First-principles data

| Compound | Symmetry | Theory | E_f [eV/atom] |
|---|---|---|---|
| ordered Cd0.5Zn0.5Se | No. 160 | MACE-MPA-0+D3(BJ) (machine-learned potential) | -0.61 |